Calculated properties

* Si on C's site near the interface of nitrided SiO2 on the polar faces of 4H-SiC, 3.1 Å into the 4H-SiC from interface 2, the C face, (000-1), of 4H-SiC against nitrided SiO2, at a site bonded to 4 Si: TASK (remark: one site in one model; the same calculation in HSE06 missed its lab check) defect effective U parameter centered on charge state -1 0.28 eV